DFT results

- pseudomorphic In0.5Ga0.5P on GaAs(001), In atom (bonded to 4 P at 2.52 Å; 7.7 Å into the In0.5Ga0.5P from the interface) in a stack: HSE06 ΔSCF (remark: atoms' shifts narrowly missed their lab check; one small model of the interface; the alloy is an ordered stand-in) core-level shift (CLS) of In 3d from its mean binding energy at interior sites of the In0.5Ga0.5P -0.01 eV
- amorphous mixed oxide of indium, gallium and zinc in the atomic proportions 1:3:2, In atom (with a share of the trapped electrons; neighbours O at 2.25, 2.30, 2.35, 2.56 and 2.64 Å; nearest metal Zn at 2.84 Å; 3.27 Å from the defect) at interstitial H (charge -1; as a hydroxyl; nearest metals Ga at 2.3 Å, Zn at 2.6 Å, Ga at 2.7 Å, Zn at 2.9 Å and Zn at 3.3 Å): HSE06 ΔSCF on r²SCAN geometries (remark: not checked against measurements; a learned potential made the glass; metals trap two of the electrons, and in HSE06 such forms are almost never as stable as charge +1; without the cell's charged background, about 0.2 eV higher per unit of positive charge) In 3d chemical shift in binding energy, referenced to the average of all In sites in the defect-free film -0.55 eV